Calculated properties

r2SCAN predicts that WC-type molybdenum monocarbide(11-20) has a vacuum work function of 4.22 eV. Measurements on MoC (phase not stated) find a work function of 3.8 eV.